According to LDA, SrSeS (Cc) has an avg. NN distance at the Sr site (8 neighbors) of 3.050 Å.